Relaxed structures from a DFT study of interstitial N near the interface of SiO2 on Si3N4

They can include metastable forms and reference structures, such as a clean host or a free molecule. Learned potentials proposed many of the starting structures, and made any amorphous part.

A periodic cell (H11N82O75Si97, charge +1, net moment 2 μB), relaxed in r2SCAN:
265
Lattice="11.3 0 0 0 11.3 0 0.0291 0.0511 25.4063" pbc="T T T"
O 6.305 10.127 0.126
Si 6.874 8.607 0.232
N 1.802 6.45 0.321
Si 3.215 9.719 0.289
O 10.506 10.577 0.322
O 9.001 5.879 0.395
N 10.726 7.855 0.438
Si 9.652 2.232 0.665
O 4.986 5.923 0.799
N 4.191 8.354 0.804
O 11.095 2.939 0.929
N 1.676 9.258 0.861
Si 1.163 2.003 1.062
Si 6.113 4.797 1.076
N 3.776 11.135 1.077
N 8.311 3.073 1.245
Si 3.484 3.815 1.32
Si 5.507 10.899 1.264
Si 10.026 6.605 1.408
N 6.262 1.029 1.596
O 2.558 2.533 1.692
N 5.093 3.506 1.726
N 9.274 0.859 1.842
N 6.638 7.957 1.832
Si 1.552 6.13 1.946
Si 10.632 11.111 1.877
Si 7.774 1.576 2.038
N 11.226 5.511 1.996
N 0.67 0.883 2.231
N 2.735 4.961 2.329
N 7.115 5.267 2.425
Si 5.034 8.406 2.362
Si 1.317 9.189 2.56
Si 5.525 2.146 2.714
Si 8.044 3.871 2.742
N 5.21 10.045 2.791
Si 7.41 6.907 2.93
N 9.161 7.08 2.923
H 10.281 9.038 2.919
N 10.991 9.761 2.858
Si 3.763 11.013 2.876
N 1.502 7.542 3.054
N 7.096 2.533 3.383
Si 10.993 4.635 3.442
H 3.691 6.83 3.465
N 2.387 10.184 3.505
N 4.316 1.26 3.631
N 9.481 3.89 3.698
N 4.44 7.47 3.69
Si 0.706 1.713 3.831
N 0.882 3.445 3.75
Si 2.397 4.25 3.843
H 9.687 1.577 3.865
N 10.458 1.336 4.466
N 11.192 6.013 4.647
Si 9.702 6.756 4.558
N 6.875 7.264 4.599
N 2.445 5.68 4.72
Si 1.38 6.937 4.704
N 1.956 1.156 4.901
N 3.443 3.53 4.99
Si 3.53 1.866 5.099
Si 1.897 10.726 5.086
H 7.396 2.411 5.185
Si 5.263 7.179 5.167
N 8.547 5.542 5.272
Si 9.044 3.919 5.391
N 0.333 10.419 5.67
Si 10.285 0.322 5.771
N 8.04 2.679 5.941
N 9.282 7.81 5.865
Si 3.318 4.994 5.958
N 4.879 5.666 6.04
Si 7.825 6.86 5.989
N 1.875 7.731 6.182
N 3.089 10.171 6.227
H 10.93 4.907 6.254
N 8.918 10.708 6.273
H 5.561 10.683 6.443
N 5.097 8.284 6.532
N 10.223 4.246 6.575
N 4.185 1.552 6.678
Si 3.378 8.55 6.767
Si 9.312 9.124 6.913
Si 4.288 11.154 6.978
N 10.749 0.89 7.286
N 2.275 5.208 7.355
N 7.013 6.574 7.438
Si 0.377 10.677 7.37
Si 7.451 2.503 7.544
Si 5.794 5.29 7.463
N 6.061 3.566 7.65
Si 1.836 6.841 7.72
N 7.714 9.188 7.761
Si 7.987 10.93 7.761
N 6.794 0.895 7.922
Si 6.343 8.168 7.871
N 10.77 9.335 7.954
N 1.639 0.255 8.148
Si 4.663 2.575 8.081
N 0.561 3.213 8.227
Si 10.231 3.838 8.229
N 3.182 7.731 8.299
Si 0.527 1.534 8.392
N 8.917 2.761 8.48
Si 1.951 4.109 8.613
N 4.216 10.878 8.706
N 3.244 3.114 8.859
N 4.896 5.575 8.869
N 0.596 7.009 8.921
Si 5.659 0.409 9.248
N 8.89 11.225 9.193
Si 0.25 8.66 9.306
Si 4.295 7.064 9.442
Si 2.597 11.016 9.449
N 10.189 4.944 9.519
N 5.624 8.187 9.469
Si 9.4 1.529 9.593
H 5.259 5.024 9.641
N 5.089 1.903 9.705
N 1.697 9.597 9.879
N 11.091 1.358 9.957
H 9.326 4.957 10.044
N 1.674 4.859 10.141
Si 0.228 5.799 10.168
N 6.48 10.691 10.296
Si 3.562 2.35 10.415
N 2.41 1.05 10.677
Si 8.058 11.243 10.688
N 10.885 8.751 10.88
Si 5.877 9.184 10.854
N 8.429 1.653 10.977
N 3.816 6.56 11.018
H 8.762 7.126 11.014
Si 2.896 5.081 11.327
Si 0.636 0.945 11.381
Si 1.144 9.292 11.479
N 3.672 3.553 11.683
Si 9.94 7.607 11.748
N 11.132 6.311 11.786
O 7.059 8.815 11.94
N 4.474 9.217 11.901
N 8.711 10.845 12.245
Si 3.735 7.699 12.314
N 0.894 10.761 12.274
N 2.006 8.094 12.42
Si 9.067 1.268 12.504
N 10.774 1.714 12.586
O 2.183 5.484 12.736
O 5.655 4.817 12.883
Si 1.103 6.675 12.897
Si 7.446 10.02 13.014
N 6.076 11.14 13.032
Si 4.542 3.651 13.223
N 9.61 8.208 13.313
Si 4.619 10.273 13.32
H 10.216 8.993 13.537
O 3.217 11.043 13.539
O 5.352 2.326 13.644
O 8.005 1.737 13.668
N 4.618 7.099 13.743
Si 1.633 10.81 13.817
Si 5.995 6.036 13.901
O 7.432 6.836 13.905
Si 6.476 1.225 13.971
Si 0.137 2.07 14.104
O 1.085 3.375 14.164
O 1.077 0.82 14.54
O 3.572 4.017 14.51
O 0.736 6.91 14.462
Si 8.42 8.001 14.527
O 1.148 9.518 14.661
N 7.614 9.523 14.654
N 4.91 9.578 14.883
O 10.278 2.215 15.202
Si 4.459 7.985 15.229
Si 2.2 3.668 15.324
O 6.146 5.229 15.311
Si 1.379 8.089 15.391
O 6.394 0.589 15.481
Si 6.322 10.241 15.632
O 2.933 7.822 15.692
O 9.109 7.783 15.972
O 2.444 2.31 16.175
O 1.522 4.722 16.402
O 5.459 7.407 16.387
Si 6.228 6.005 16.724
N 2.461 10.866 16.722
Si 10.365 1.983 16.796
O 10.359 5.736 16.895
O 0.714 8.112 16.86
O 0.24 0.93 17.158
Si 1.843 1.174 17.159
O 8.892 1.54 17.216
O 6.236 9.957 17.232
O 7.712 6.19 17.345
Si 9.213 6.805 17.257
Si 0.227 4.764 17.43
O 10.832 3.32 17.544
O 5.445 5.093 17.763
O 2.261 10.105 17.848
Si 1.179 8.924 18.185
O 4.784 2.741 18.39
O 7.358 3.253 18.55
O 2.354 1.598 18.629
Si 8.049 1.783 18.562
Si 5.904 10.756 18.609
O 4.447 0.133 18.731
O 6.914 0.685 18.701
Si 5.871 3.884 18.734
O 9.596 7.481 18.694
O 11.119 9.588 18.759
O 0.59 5.167 18.951
Si 3.896 1.603 19.109
O 1.941 8.002 19.261
Si 9.958 8.8 19.577
O 9.078 1.508 19.769
O 8.579 9.595 19.795
O 6.058 9.813 19.925
O 5.815 4.554 20.2
O 3.849 6.428 20.276
Si 0.731 4.868 20.541
Si 2.495 7.269 20.595
O 3.934 2.013 20.668
O 1.833 3.689 20.694
Si 7.373 9.815 20.871
Si 4.882 5.494 21.123
O 10.587 8.684 21.082
O 1.348 6.252 21.151
Si 8.959 0.952 21.282
O 10.632 4.432 21.293
Si 3.131 3.138 21.496
O 7.653 11.29 21.53
O 10.236 11.323 21.624
O 2.882 8.376 21.725
O 4.018 4.413 21.977
O 5.819 6.431 22.028
O 7.268 8.655 22.001
O 8.925 2.343 22.118
Si 10.842 9.918 22.135
O 1.126 10.221 22.341
Si 10.026 3.479 22.495
O 2.643 2.366 22.805
Si 6.827 7.353 22.88
Si 2.192 9.166 22.945
O 11.269 2.608 23.033
O 8.127 6.47 23.302
O 10.135 9.435 23.505
Si 1.406 2.868 23.679
O 9.344 4.287 23.735
O 1.454 4.55 23.747
O 1.265 8.122 23.78
O 3.678 6.511 23.987
O 3.224 9.794 24.045
N 6.118 7.757 24.393
Si 8.343 5.338 24.451
Si 2.538 5.464 24.556
H 9.566 1.75 24.721
O 1.519 1.825 24.922
O 6.915 4.761 25.023
Si 4.697 7.149 25.117
Si 9.964 9.252 25.088
O 3.369 4.213 25.178
Si 1.078 7.972 25.369
O 8.449 8.869 25.372

A periodic cell (H11N82O75Si97, charge -1), relaxed in r2SCAN:
265
Lattice="11.3 0 0 0 11.3 0 0.0291 0.0511 25.4063" pbc="T T T"
O 6.278 10.121 0.119
Si 6.841 8.597 0.227
N 1.77 6.435 0.332
Si 3.188 9.714 0.286
O 10.473 10.567 0.33
O 9.011 5.852 0.354
N 10.697 7.846 0.436
Si 9.623 2.24 0.684
O 4.968 5.907 0.801
N 4.16 8.348 0.801
O 11.081 2.931 0.91
N 1.651 9.251 0.862
Si 1.147 1.996 1.048
Si 6.108 4.793 1.091
N 3.759 11.133 1.065
N 8.3 3.093 1.291
Si 3.466 3.814 1.334
Si 5.494 10.904 1.264
Si 9.994 6.594 1.409
N 6.259 1.03 1.607
O 2.543 2.524 1.675
N 5.078 3.503 1.73
N 9.251 0.861 1.828
N 6.606 7.951 1.819
Si 10.606 11.117 1.89
N 11.195 5.497 2.004
Si 1.518 6.12 1.962
Si 7.766 1.589 2.074
N 0.662 0.875 2.215
N 2.71 4.954 2.34
N 7.1 5.278 2.433
Si 5.011 8.408 2.364
Si 1.294 9.187 2.567
Si 5.513 2.147 2.724
Si 8.031 3.889 2.803
N 5.19 10.05 2.781
N 9.139 7.107 2.892
H 10.261 9.038 2.935
N 10.971 9.76 2.858
Si 3.742 11.019 2.873
Si 7.383 6.926 2.955
N 1.474 7.539 3.06
N 7.07 2.539 3.408
Si 10.971 4.626 3.466
H 3.621 6.878 3.486
N 2.37 10.184 3.502
N 4.298 1.265 3.626
N 0.869 3.434 3.747
N 9.48 3.861 3.742
N 4.397 7.49 3.69
Si 0.699 1.702 3.83
Si 2.374 4.252 3.864
H 9.717 1.884 4.112
N 10.457 1.285 4.445
Si 9.657 6.746 4.543
N 11.158 6.017 4.638
N 6.826 7.397 4.579
N 2.411 5.686 4.731
Si 1.342 6.94 4.724
N 1.958 1.154 4.89
N 3.424 3.542 5.007
Si 3.521 1.876 5.107
N 8.443 5.582 5.127
Si 1.892 10.728 5.097
H 7.416 2.473 5.218
Si 5.242 7.229 5.165
Si 9.03 4.044 5.467
N 0.332 10.429 5.683
Si 10.291 0.335 5.801
Si 7.793 6.88 5.932
N 9.277 7.812 5.857
N 8.073 2.728 5.964
Si 3.294 5.02 5.977
N 4.859 5.691 6.027
N 1.852 7.741 6.196
N 3.091 10.178 6.221
N 8.935 10.703 6.292
H 10.865 5.016 6.368
H 5.565 10.701 6.42
N 5.075 8.304 6.55
N 10.192 4.312 6.648
N 4.193 1.561 6.671
Si 3.362 8.56 6.784
Si 9.328 9.111 6.929
Si 4.296 11.162 6.974
N 10.758 0.892 7.319
N 2.247 5.234 7.374
Si 5.793 5.307 7.443
N 7.008 6.586 7.403
Si 0.38 10.678 7.393
Si 7.483 2.52 7.561
N 6.079 3.585 7.641
Si 1.808 6.865 7.756
N 7.717 9.187 7.764
Si 7.998 10.928 7.768
N 6.812 0.904 7.914
Si 6.342 8.173 7.864
N 10.796 9.333 7.994
Si 4.685 2.594 8.07
N 1.654 0.247 8.152
N 0.596 3.185 8.287
Si 10.269 3.825 8.252
N 3.161 7.756 8.315
Si 0.541 1.52 8.451
N 8.941 2.751 8.507
Si 1.953 4.114 8.632
N 4.231 10.892 8.696
N 3.286 3.163 8.843
N 4.897 5.601 8.85
N 0.601 7.051 8.991
Si 5.673 0.421 9.237
N 8.893 11.203 9.201
Si 4.292 7.083 9.439
Si 0.296 8.716 9.393
N 5.627 8.194 9.464
Si 2.615 11.049 9.469
Si 9.408 1.508 9.612
N 10.233 4.916 9.573
H 5.237 5.033 9.618
N 5.111 1.919 9.687
N 11.089 1.299 10.002
H 9.334 5.017 10.024
N 1.736 9.646 9.955
N 1.693 4.882 10.158
Si 0.243 5.813 10.212
N 6.474 10.694 10.293
Si 3.582 2.376 10.393
N 2.431 1.1 10.641
Si 8.052 11.226 10.686
Si 5.882 9.19 10.85
N 8.377 1.636 10.962
N 3.83 6.585 11.018
H 8.835 7.207 11.015
N 10.944 8.844 10.971
Si 2.911 5.107 11.337
Si 0.632 0.936 11.461
Si 1.207 9.424 11.603
N 3.711 3.586 11.653
N 11.166 6.36 11.829
Si 10 7.675 11.783
O 7.067 8.806 11.934
N 4.488 9.242 11.895
N 8.716 10.838 12.243
Si 3.757 7.727 12.312
N 1.025 10.865 12.429
Si 9.037 1.274 12.481
N 10.68 1.812 12.548
N 2.055 8.138 12.464
O 2.204 5.516 12.747
O 5.718 4.83 12.815
Si 1.152 6.733 12.928
Si 7.465 10 13.018
N 6.115 11.127 13.042
Si 4.6 3.665 13.169
Si 4.615 10.328 13.294
N 9.637 8.254 13.351
O 3.315 11.251 13.431
O 5.412 2.345 13.591
H 10.195 9.08 13.556
O 8.023 1.724 13.693
N 4.674 7.1 13.717
Si 6.04 6.029 13.857
O 7.489 6.813 13.905
Si 6.489 1.22 13.97
O 1.19 3.199 14.014
Si 11.293 2.108 14.093
Si 1.863 11.088 14.253
O 3.621 4.06 14.436
O 0.813 6.989 14.502
O 0.552 0.704 14.565
Si 8.449 7.991 14.551
N 7.603 9.494 14.67
O 1.502 9.597 14.851
N 4.866 9.582 14.861
Si 2.322 3.384 15.175
O 6.165 5.175 15.246
Si 4.521 7.958 15.213
O 10.284 2.505 15.29
O 6.383 0.584 15.481
Si 1.521 8.111 15.465
O 2.976 1.953 15.615
Si 6.288 10.236 15.608
N 2.61 0.524 15.829
O 3.047 7.686 15.798
O 9.157 7.712 15.985
O 5.617 7.398 16.309
O 1.554 4.243 16.395
Si 6.302 5.951 16.65
Si 10.347 1.94 16.815
O 10.47 5.597 16.815
O 0.776 8.08 16.901
O 8.835 1.498 17.146
O 0.103 0.772 17.161
O 7.807 6.012 17.248
Si 9.303 6.649 17.201
O 6.201 9.935 17.209
Si 1.707 0.479 17.279
Si 0.274 4.55 17.403
O 10.771 3.193 17.739
O 5.475 5.107 17.717
O 1.918 10.28 17.859
Si 1.096 8.964 18.223
O 2.302 1.58 18.333
O 4.735 2.762 18.311
Si 8.01 1.738 18.499
O 7.323 3.212 18.519
O 4.38 0.121 18.631
Si 5.835 10.745 18.563
O 6.858 0.662 18.685
Si 5.847 3.871 18.676
O 9.608 7.278 18.691
O 10.964 9.475 18.781
Si 3.8 1.6 18.926
O 0.654 5.117 18.878
O 1.928 8.072 19.292
Si 9.86 8.623 19.579
O 9.045 1.443 19.703
O 8.452 9.38 19.753
O 5.961 9.816 19.899
O 5.789 4.536 20.148
O 3.814 6.401 20.245
O 3.784 1.959 20.511
Si 0.693 4.841 20.476
Si 2.465 7.254 20.574
O 1.752 3.637 20.671
Si 7.287 9.746 20.826
Si 4.841 5.45 21.08
O 1.306 6.226 21.094
O 10.474 8.567 21.101
Si 8.945 0.886 21.212
O 10.585 4.41 21.229
Si 3.068 3.076 21.417
O 7.644 11.217 21.461
O 10.213 11.239 21.544
O 2.88 8.303 21.754
O 3.976 4.34 21.892
O 5.76 6.364 22.033
O 7.149 8.62 21.984
O 8.93 2.275 22.058
Si 10.79 9.835 22.099
O 1.084 10.126 22.268
Si 9.995 3.449 22.439
O 2.612 2.326 22.756
Si 6.756 7.313 22.875
Si 2.16 9.119 22.938
O 11.251 2.613 23.002
O 8.075 6.453 23.285
O 10.113 9.431 23.505
Si 1.393 2.856 23.648
O 9.281 4.262 23.66
O 1.451 4.536 23.726
O 1.232 8.093 23.789
O 3.649 6.494 23.996
O 3.173 9.787 24.035
Si 8.318 5.317 24.43
N 6.075 7.742 24.389
Si 2.51 5.452 24.568
H 9.511 1.794 24.726
O 1.505 1.827 24.899
O 6.897 4.747 25.025
Si 4.664 7.135 25.131
Si 9.936 9.245 25.092
O 3.343 4.204 25.188
O 8.416 8.851 25.342
Si 1.05 7.96 25.382

A periodic cell (H11N82O75Si97, charge +1, net moment 2 μB), relaxed in r2SCAN:
265
Lattice="11.3 0 0 0 11.3 0 0.0291 0.0511 25.4063" pbc="T T T"
O 6.292 10.117 0.117
Si 6.859 8.596 0.221
N 1.792 6.449 0.318
Si 3.2 9.715 0.28
O 10.491 10.569 0.319
O 8.997 5.864 0.382
N 10.712 7.85 0.431
Si 9.644 2.226 0.662
O 4.974 5.914 0.791
N 4.178 8.348 0.796
O 11.083 2.938 0.934
N 1.663 9.254 0.858
Si 1.151 2 1.059
Si 6.103 4.788 1.064
N 3.764 11.129 1.071
N 8.299 3.063 1.238
Si 3.472 3.811 1.313
Si 5.495 10.89 1.255
Si 10.016 6.596 1.396
N 6.252 1.02 1.589
O 2.547 2.529 1.688
N 5.082 3.498 1.716
N 9.266 0.854 1.842
N 6.625 7.948 1.824
Si 1.544 6.127 1.941
Si 10.623 11.103 1.871
Si 7.763 1.567 2.031
N 11.218 5.507 1.991
N 0.659 0.878 2.227
N 2.726 4.957 2.325
N 7.105 5.258 2.414
Si 5.022 8.399 2.354
Si 1.307 9.184 2.556
Si 5.515 2.139 2.705
Si 8.033 3.862 2.733
N 5.2 10.037 2.783
Si 7.4 6.898 2.919
N 9.151 7.069 2.915
H 10.272 9.031 2.909
N 10.98 9.756 2.856
Si 3.753 11.007 2.869
N 1.494 7.537 3.051
N 7.085 2.526 3.376
Si 10.985 4.631 3.435
H 3.687 6.819 3.462
N 2.377 10.18 3.5
N 4.306 1.254 3.624
N 0.872 3.441 3.747
N 9.47 3.887 3.69
N 4.433 7.463 3.686
H 9.683 1.537 3.841
Si 0.697 1.709 3.827
Si 2.389 4.245 3.839
N 10.448 1.339 4.466
Si 9.697 6.755 4.549
N 11.184 6.009 4.641
N 6.872 7.242 4.592
N 2.437 5.675 4.718
Si 1.374 6.933 4.7
N 1.948 1.152 4.897
N 3.435 3.525 4.986
Si 3.522 1.861 5.093
Si 1.889 10.722 5.082
H 7.39 2.397 5.183
Si 5.257 7.168 5.161
N 8.549 5.532 5.279
Si 9.038 3.903 5.383
N 0.326 10.415 5.668
Si 10.279 0.319 5.768
N 8.034 2.668 5.939
N 9.275 7.807 5.857
Si 3.309 4.988 5.955
N 4.871 5.658 6.035
Si 7.821 6.855 5.986
H 10.918 4.909 6.25
N 1.869 7.727 6.177
N 3.084 10.166 6.222
N 8.912 10.704 6.271
H 5.557 10.677 6.44
N 5.094 8.278 6.522
N 10.208 4.252 6.575
N 4.18 1.546 6.671
Si 3.374 8.545 6.76
Si 9.307 9.121 6.908
Si 4.284 11.149 6.974
N 10.742 0.888 7.283
N 2.267 5.205 7.353
N 7.008 6.568 7.433
Si 0.371 10.675 7.368
Si 7.444 2.496 7.543
Si 5.788 5.283 7.458
N 6.055 3.56 7.644
Si 1.831 6.839 7.718
N 7.712 9.182 7.758
Si 7.984 10.926 7.762
N 6.79 0.89 7.919
Si 6.339 8.163 7.864
N 10.764 9.332 7.951
N 1.633 0.256 8.143
Si 4.655 2.569 8.074
N 0.548 3.214 8.221
Si 10.22 3.84 8.234
N 3.179 7.728 8.292
Si 0.518 1.533 8.391
N 8.909 2.76 8.481
Si 1.942 4.107 8.611
N 4.21 10.874 8.702
N 3.233 3.106 8.85
N 4.889 5.568 8.863
N 0.593 7.007 8.921
Si 5.655 0.404 9.246
N 8.886 11.224 9.194
Si 0.244 8.658 9.305
Si 4.292 7.059 9.435
Si 2.591 11.015 9.444
N 10.182 4.946 9.523
N 5.624 8.179 9.46
Si 9.393 1.528 9.597
H 5.25 5.017 9.636
N 5.08 1.898 9.698
N 1.691 9.597 9.873
N 11.085 1.357 9.957
H 9.317 4.965 10.047
N 1.666 4.852 10.142
Si 0.224 5.799 10.171
N 6.48 10.688 10.292
Si 3.552 2.345 10.407
N 2.401 1.047 10.672
Si 8.058 11.238 10.693
Si 5.889 9.174 10.845
N 10.882 8.751 10.879
N 8.428 1.647 10.985
N 3.809 6.555 11.008
H 8.766 7.119 11.015
Si 2.89 5.079 11.328
Si 0.63 0.942 11.384
Si 1.144 9.292 11.474
N 3.669 3.55 11.671
N 11.136 6.316 11.79
Si 9.939 7.608 11.751
O 7.078 8.807 11.923
N 4.491 9.204 11.888
N 8.723 10.836 12.247
Si 3.743 7.694 12.303
N 0.891 10.753 12.28
N 2.017 8.104 12.414
Si 9.074 1.261 12.511
N 10.778 1.717 12.59
O 2.182 5.495 12.738
O 5.673 4.808 12.84
Si 1.107 6.695 12.897
Si 7.464 9.998 13.015
N 6.099 11.121 13.032
Si 4.568 3.639 13.191
N 9.604 8.21 13.316
Si 4.636 10.265 13.3
H 10.187 9.015 13.529
O 3.255 11.075 13.458
O 5.376 2.316 13.619
O 8.019 1.723 13.681
N 4.629 7.084 13.724
Si 1.688 10.834 13.793
Si 6.007 6.018 13.871
O 7.445 6.812 13.869
Si 6.488 1.208 13.974
Si 0.161 2.075 14.102
O 1.103 3.39 14.138
O 1.135 0.851 14.497
O 3.599 4.018 14.475
O 0.736 6.971 14.452
Si 8.415 7.969 14.531
N 7.601 9.488 14.657
O 1.322 9.581 14.749
N 4.88 9.568 14.874
O 10.336 2.173 15.232
Si 4.469 7.958 15.216
Si 2.212 3.741 15.281
O 6.162 5.197 15.27
Si 1.42 8.1 15.419
O 6.404 0.565 15.479
Si 6.303 10.219 15.626
O 2.96 7.751 15.716
O 9.084 7.705 15.975
N 2.858 1.189 16.249
O 2.358 2.49 16.342
O 1.514 4.793 16.341
O 5.493 7.378 16.35
Si 6.213 5.952 16.697
Si 10.432 1.912 16.824
O 10.312 5.633 16.907
O 0.72 8.09 16.87
O 0.179 0.732 17.185
O 8.915 1.579 17.213
O 6.191 9.916 17.219
Si 9.186 6.725 17.264
Si 0.249 4.723 17.411
O 7.681 6.116 17.359
Si 1.754 0.529 17.497
O 10.975 3.228 17.555
O 5.371 5.036 17.687
O 2.016 10.242 17.685
Si 1.141 8.977 18.172
O 4.634 2.721 18.387
Si 8.013 1.768 18.525
O 7.247 3.199 18.5
O 6.91 0.634 18.646
Si 5.875 10.726 18.593
O 4.418 0.1 18.731
Si 5.765 3.839 18.689
O 9.566 7.411 18.699
O 2.235 1.381 18.798
O 11.049 9.545 18.769
O 0.608 5.163 18.924
Si 3.815 1.545 19.139
O 1.97 8.082 19.236
Si 9.911 8.736 19.582
O 9.024 1.519 19.755
O 8.534 9.537 19.788
O 6.024 9.797 19.92
O 5.755 4.548 20.14
O 3.836 6.446 20.254
Si 0.736 4.873 20.515
Si 2.486 7.299 20.559
O 3.931 1.996 20.687
O 1.839 3.695 20.686
Si 7.34 9.798 20.862
Si 4.86 5.497 21.092
O 1.335 6.275 21.103
O 10.543 8.643 21.09
Si 8.932 0.943 21.26
O 10.636 4.428 21.272
Si 3.13 3.138 21.496
O 7.629 11.278 21.507
O 10.207 11.299 21.583
O 2.873 8.378 21.72
O 4.01 4.421 21.967
O 5.816 6.415 22.001
O 7.237 8.654 22.007
O 8.924 2.33 22.106
Si 10.809 9.899 22.116
O 1.095 10.204 22.318
Si 10.022 3.473 22.471
O 2.639 2.377 22.812
Si 6.807 7.339 22.868
Si 2.169 9.163 22.933
O 11.262 2.604 23.018
O 8.113 6.464 23.293
O 10.112 9.44 23.499
Si 1.393 2.871 23.674
O 9.335 4.282 23.711
O 1.433 4.554 23.743
O 1.247 8.118 23.775
O 3.664 6.506 23.979
O 3.198 9.796 24.037
Si 8.336 5.328 24.436
N 6.102 7.744 24.384
Si 2.523 5.462 24.549
H 9.566 1.743 24.717
O 1.5 1.826 24.917
O 6.908 4.753 25.013
Si 4.682 7.141 25.11
Si 9.948 9.246 25.08
O 3.35 4.209 25.172
Si 1.065 7.969 25.364
O 8.435 8.856 25.368
